r²SCAN+U gives Mo$_7$Si$_{15}$BAsO$_{48}$ (P1) an atomic volume of 12.0 Å3/atom.
r2SCAN gives MgZn5O6 (C2/m) an atomic volume of 9.7 Å3/atom.